Calculated properties

Al4As5Ga2P (P3m1) by GGA-PBEsol → electron effective mass 0.10 m_e
C2SiTi (P63mc), (0001) biaxial strain, ε = +1.5% by mBJ → electron effective mass 0.44 m_e
AlGaInP3 (Cm) by GGA-PBEsol (remark: doubtful) → electron effective mass 0.35 m_e
S2SnZn (Cm) by DFT-LDA → electron effective mass 0.25 m_e
O3SnZr (P4mm) by RPBE → electron effective mass 0.36 m_e
ordered In0.2Ga0.4Al0.4P (Imm2), (010)-plane biaxial strain: -3.6%, cell clamped out of plane by DFT-LDA → electron effective mass 0.35 m_e
LaO6Sc2Y (P-3m1) by LAK → electron effective mass 0.95 m_e
Al2LaO6Y (R32), (0001) biaxial strain, ε = +2.4% by PW91 → electron effective mass 1.58 m_e
GaAlBN3 (P3m1), at 10 GPa by GGA-PBEsol → electron effective mass 0.40 m_e
AlN (P63/mmc), +1.5% strain applied along the [11-20] axis by GGA-PBEsol (remark: doubtful) → electron effective mass 0.43 m_e
BaFe2HfO6 (R3), (0001) biaxial strain, ε = -3.6% by GGA-PBEsol (remark: doubtful) → electron effective mass 5.19 m_e
S4Se2Sn3 (P-3m1), (0001) biaxial strain, ε = +0.75% by DFT-LDA → electron effective mass 0.32 m_e
Ge2S5SbSc (P3m1) by DFT-LDA → electron effective mass 0.78 m_e
ordered Ba0.5Ca0.5TiO3 (Amm2) by GGA-PBE → electron effective mass 0.80 m_e
Br6K2Se (Fm-3m), +1% strain applied along the [110] axis by rSCAN (remark: doubtful) → electron effective mass 0.36 m_e
Cs2LiGaH4F2 (C2/m), -1% uniaxial strain along [001] by PBE+D4 → electron effective mass 0.59 m_e
cubic CsPbF3 (Pm-3m), at 2 GPa by GGA-PBE → electron effective mass 0.43 m_e
S2Se4Sn3 (C2/m) by PBE+D3(BJ) (remark: doubtful) → electron effective mass 0.32 m_e
BaSnZr2O6 (Pmm2), +1% biaxial strain in the (001) plane, other dimensions held by r²SCAN → electron effective mass 0.87 m_e
ordered ZnTe0.5Se0.5 (P3m1) by PW91 → electron effective mass 0.08 m_e
gamma-N4Si3, (001)-plane biaxial strain: +1.5%, cell clamped out of plane by GGA-PBEsol → electron effective mass 0.38 m_e; vs observed: N4Si3 (amorphous): electron mass 0.5 m_e (film, approximate value)
GeN4Sn2 (Pm) by GGA-PBEsol → electron effective mass 0.14 m_e
HfSi3C4 (P3m1), at 15 GPa by r²SCAN (remark: doubtful) → electron effective mass 0.79 m_e
ordered Mg0.25Zn0.75O (P3m1), (0001) biaxial strain, ε = +1.5% by r²SCAN → electron effective mass 0.24 m_e
AlGa2N6Sc3 (Cm), pressure: 8 GPa by r²SCAN → electron effective mass 0.73 m_e
ordered Hf0.5Ti0.5I4 (P2) by PBE+D3(BJ) (remark: doubtful) → electron effective mass 2.21 m_e
AlBaHSi (P3m1) by LDA (VWN) → electron effective mass 0.28 m_e
N4Si2Ti (R3m) by GGA-PBEsol → electron effective mass 0.77 m_e
Ca4O6Pd (R-3c), (0001) biaxial strain, ε = -3.6% by r²SCAN → electron effective mass 1.65 m_e
ordered BaZr0.5Ti0.5O3 (Amm2), (001) biaxial strain, ε = +3% by GLLB-SC → electron effective mass 1.94 m_e
ordered Sn0.75Ge0.25S (Cm) by rev-vdW-DF2 (remark: doubtful: the gap is so narrow that the bands may be inverted) → electron effective mass 0.29 m_e
ordered Mg0.25Cd0.25Zn0.5S (P3m1), -2% strain applied along the [0001] axis by GLLB-SC → electron effective mass 0.21 m_e